gaseous MgH2, name: magnesium dihydride; binary-encounter-Bethe (BEB) theory on G0W0 levels//ωB97X-D3(BJ) (remark: this method missed its lab check); maximum total electron-impact ionization cross section: 4.45 Å²
gaseous LaCp2(SH), name: bis(cyclopentadienyl)(sulfanyl)lanthanum; binary-encounter-Bethe (BEB) theory on Hartree-Fock orbitals with an ωB97M-V threshold (remark: not checked against measurements); maximum total electron-impact ionization cross section: 30.8 Å²; electron impact energy at maximum σ_ion: 70 eV
gaseous SrS, name: strontium monosulfide; binary-encounter-Bethe (BEB) theory on G0W0 levels//ωB97X-D3(BJ) (remark: this method missed its lab check); maximum total electron-impact ionization cross section: 15.8 Å²
gaseous W(CF3)Cl5, name: pentachloro(trifluoromethyl)tungsten; binary-encounter-Bethe (BEB) theory on G0W0 levels//ωB97X-D3(BJ) (remark: not checked against measurements); maximum total electron-impact ionization cross section: 25.8 Å²; electron impact energy at maximum σ_ion: 80 eV
gaseous CF2BrI, name: bromodifluoroiodomethane; binary-encounter-Bethe (BEB) theory on Hartree-Fock orbitals with an ωB97M-V threshold (remark: this method missed its lab check); maximum total electron-impact ionization cross section: 11.4 Å²
gaseous W(NtBu)2(NMe2)2, name: bis(tert-butylimido)bis(dimethylamido)tungsten (BTBMW); binary-encounter-Bethe (BEB) theory on G0W0 levels//ωB97X-D3(BJ) (remark: not checked against measurements); maximum total electron-impact ionization cross section: 52.4 Å²; electron impact energy at maximum σ_ion: 72 eV
gaseous GeH2Me, name: dihydrido(methyl)germanium; binary-encounter-Bethe (BEB) theory on G0W0 levels//ωB97X-D3(BJ) (remark: this method missed its lab check); maximum total electron-impact ionization cross section: 8.02 Å²
gaseous Zn(SiH3)2, name: bis(silyl)zinc; binary-encounter-Bethe (BEB) theory on Hartree-Fock orbitals with an ωB97M-V threshold (remark: this method missed its lab check); maximum total electron-impact ionization cross section: 12.1 Å²
gaseous TeO2(OH), name: hydroxodioxotellurium; binary-encounter-Bethe (BEB) theory on Hartree-Fock orbitals with an ωB97M-V threshold (remark: this method missed its lab check); maximum total electron-impact ionization cross section: 7.85 Å²
gaseous ZnEt(tBu), name: (tert-butyl)(ethyl)zinc; binary-encounter-Bethe (BEB) theory on G0W0 levels//ωB97X-D3(BJ) (remark: this method missed its lab check); maximum total electron-impact ionization cross section: 21.3 Å²
gaseous SeEtF, name: ethylfluoroselenium; binary-encounter-Bethe (BEB) theory on Hartree-Fock orbitals with an ωB97M-V threshold (remark: this method missed its lab check); maximum total electron-impact ionization cross section: 9.97 Å²
gaseous In(allyl)Me, name: (allyl)(methyl)indium; binary-encounter-Bethe (BEB) theory on Hartree-Fock orbitals with an ωB97M-V threshold (remark: this method missed its lab check); maximum total electron-impact ionization cross section: 15.1 Å²